First-principles data

At the r²SCAN level, tetragonal RhLaGeO(100) (space group P4/nmm, No. 129) (film 6.2 angstroms in thickness) shows a work function of 3.49 eV.